Calculated properties

Crystal	Space group	Case	experiment	Functional	Remark	Result
thallium zirconium telluride (Tl$_4$ZrTe$_4$)	C2/m, No. 12	(110) facet, 4.0 Å film	-	r2SCAN+rVV10	-	computed minimum vertical band gap 0.778 eV
copper gallium tin selenide (CuGaSnSe$_4$)	I$\bar{4}$, No. 82	neutral missing Se atom (VSe), 35-atom cell	undoped CuGaSnSe4 (tetragonal): band gap 1.42 eV	DD-RSH-CAM	-	computed maximum bandgap in the neighbourhood of the Fermi energy 1.775 eV; computed E$_{gap}$ (HOMO-LUMO) 1.775 eV
gold bismuth fluoride (AuBi$_2$F$_{12}$)	P$\bar{1}$, No. 2	2D sheet, 1 layer	-	HSE06+D3(BJ)	-	density of states within about 0.2 eV of the Fermi energy 0.202 states/eV per atom
Si$_5$Ge$_3$Sn$_2$	Imm2, No. 44	-	-	DFT-r2SCAN	-	unit-cell edge length a 4.046 Å; unit cell dimension b 4.049 Å; length of lattice vector c 28.78 Å
Cu-In-Ga compound CuInGa$_3$	P2$_1$/m, No. 11	(010) facet, 3.9 Å film	-	HSEsol	doubtful: it includes the strain energy of another functional's geometry	surface energy per unit area 0.80 J m-2
lanthanum titanium oxide (La$_4$Ti$_3$O$_{12}$)	R$\bar{3}$, No. 148	substitutional Y impurity at the La site (YLa) (6-fold site), 1 in 12	-	DFT-r2SCAN	doubtful: a label or description may not fit the structure that was computed	average nearest-neighbor distance at the 6-coordinate dopant site 2.335 Å
Ti2Cu3Al3	Pmmm	neutral Cu-on-Ti antisite, 32-atom cell	-	AM05	-	density of states within about 0.4 eV of the Fermi energy 0.679 states/eV per atom
Zr2Cr3Si	P63/mmc	Ti substituting for Cr, 1 in 18	-	DFT-r2SCAN	-	density of states within about 0.4 eV of the Fermi energy 0.938 states/eV per atom
La2PtAuGe4	P-1	-	-	DFT-PBEsol	-	LaPtGe$_2$–LaAuGe$_2$ mixing energy (Cmcm endmembers as reference) -4.286 meV/atom
niobium palladium arsenide (Nb$_5$Pd$_4$As$_4$)	-	film with its surfaces parallel to the (110) planes, about 7 Å thick, with Pt for the outermost Pd	-	DFT-PBEsol	-	density of states within about 0.2 eV of the Fermi energy 0.519 states/eV per atom
BiS2	C2/m	-	-	r2SCAN+D3(BJ)	-	mean atomic volume 24.0 Å³/atom
InSbTe$_3$	Pnma, No. 62	2D sheet, 2 layers	-	rVV10	-	cleavage energy E$_{cl}$ 0.38 J m-2
RbGeFBr$_2$	P2$_1$/m, No. 11	neutral missing F atom (VF), 40-atom cell	-	r2SCAN+D3(BJ)	-	total spin moment per cell 1 Bohr magnetons; maximum atom-resolved spin moment 0.377 Bohr magnetons
Ta4SeS7	Pm	-	-	PET-MAD-S 1.6 (machine-learned potential)	doubtful: it includes the strain energy of another functional's geometry	heat of formation -1.18 eV/atom
Al$_4$InP$_2$Sb$_3$	Cm, No. 8	-	-	DFT-PBEsol	-	heat of formation -0.22 eV/atom
dicobalt boride (Co$_2$B)	I4/mcm, No. 140	substitutional F impurity at the B site (FB), 1 in 8	-	DFT-HSE06	doubtful: the cells may be in different spin or electronic states, so their differences needn't come from the stated change	density of states within about 0.4 eV of the Fermi energy 0.171 states/eV per atom; spin polarization near the Fermi level 17.61 %; total spin moment per cell 28 Bohr magnetons; maximum atom-resolved spin moment 2.091 Bohr magnetons
lead tin telluride (PbSn$_4$Te$_5$)	C2/m, No. 12	neutral missing Sn atom (VSn) (site 1 of 2), 30-atom cell, from the pure elements	-	PET-OMat-S (machine-learned potential)	-	defect formation enthalpy ΔH$_f$ 0.48 eV
disilicon carbide (Si$_2$C)	P2/m, No. 10	neutral C interstitial (C$_\text{i}$), 24-atom cell	-	DFT (LDA)	-	density of states within about 0.4 eV of the Fermi energy 0.157 states/eV per atom
iridium tetrafluoride (IrF$_4$)	Fdd2, No. 43	(100) facet, 7.0 Å film	-	DFT-PBEsol	-	electron affinity (EA) 7.27 eV
Mg-La-Zn compound Mg$_4$LaZn	Pmma, No. 51	neutral Mg on the Zn site (MgZn), 24-atom cell, from the pure elements	-	PET-OMAD-S (machine-learned potential)	-	defect formation enthalpy ΔH$_f$ 0.75 eV
Hf2VPtN	P4/mmm	-	-	PBEsol+DMFT	-	largest long-lived d-shell local moment in the paramagnetic state 0.935 Bohr magnetons; largest equal-time local magnetic moment of any d shell 2.015 Bohr magnetons
ilmenite-type zinc metastannate(0001) slab	R$\bar{3}$, No. 148	9.4 Å film	-	MACE-MPA-0 (machine-learned potential)	-	surface energy per unit area 0.48 J m-2
barium gold tin arsenide (Ba$_2$Au$_2$SnAs)	P$\bar{6}$m2, No. 187	(11$\bar{2}$0) facet, 6.9 Å film	-	DFT-PBEsol	-	surface energy per unit area 0.74 J m-2
tungsten molybdenum telluride (WMoTe$_4$)	-	substitutional Ta impurity at the W site (TaW) in a sheet, 1 in 6	-	vdW-DF3-opt2	-	electron work function 5.16 eV
barium copper silicide (BaCu$_2$Si)	R$\bar{3}$m, No. 166	neutral missing Si atom (VSi), 32-atom cell, from the pure elements	-	r2SCAN+SOC	doubtful: it includes the strain energy of another functional's geometry	defect formation enthalpy ΔH$_f$ 2.66 eV
TiAlBr2Cl4	P-1	-	-	MACE-MPA-0 (machine-learned potential)	-	G$_H$ 22.25 GPa; Young's modulus E in the Hill approximation 51.74 GPa; Γ-point frequency of the computational cell's topmost phonon branch 287.1 cm^-1; polycrystalline Poisson's ratio ν (Hill average) 0.163; polycrystalline P-wave velocity 4.151 km s⁻¹; transverse sound velocity v$_t$ of the polycrystalline aggregate 2.634 km s⁻¹
Mg$_5$S$_4$Se	I4/mmm, No. 139	-	-	DFT-r2SCAN	-	heat of formation -1.64 eV/atom
Au-Ag-Zn compound AuAg$_{14}$Zn	Amm2, No. 38	neutral H interstitial (H$_\text{i}$), 32-atom cell	-	DFT-HSE06	-	density of states within about 0.4 eV of the Fermi energy 0.218 states/eV per atom
AcBr$_2$I	Cmcm, No. 63	-	-	HSE06+D3(BJ)	-	computed maximum bandgap in the neighbourhood of the Fermi energy 3.809 eV; computed E$_{gap}$ (HOMO-LUMO) 3.809 eV
SnPb$_2$S$_2$Se	P$\bar{3}$m1, No. 164	substitutional Sb impurity at the Se site (SbSe), 1 in 4	-	DFT-HSE06	doubtful: it includes the strain energy of another functional's geometry	ΔE$_{sub}$ 2.02 eV
stannite CdCu$_2$SiTe$_4$	I$\bar{4}$2m, No. 121	substitutional Se impurity at the Cu site (SeCu), 1 in 8	-	DFT-r2SCAN	-	ΔE$_{sub}$ 1.85 eV
Cd$_5$SeTe$_4$	I$\bar{4}$m2, No. 119	substitutional P impurity at the Te site (PTe) (site 2 of 2), 1 in 12	-	DFT-PBEsol	doubtful: it relaxed to a cell whose proportions differ from the given one's by over 8%	ΔE$_{sub}$ 1.51 eV